Calculated properties

Task: estimate the PET-OMat-S (machine-learned potential) result for AuIn4 (space group C2/m).
Answer: bulk modulus 36 GPa